regular arsenic-arsenic bond near the interface of Al2O3 with the arsenic-terminated (001) face of In0.5Ga0.5As, 1.2 Å from interface 2 on the In0.5Ga0.5As side, bottom As-terminated In0.5Ga0.5As(001) surface in contact with Al2O3 by DFT (r2SCAN) (remark: one site in one model; shallow levels aren't counted; a lower state of another sort isn't counted) -> equilibrium defect charge state across the full band gap of In0.5Ga0.5As 0.00 e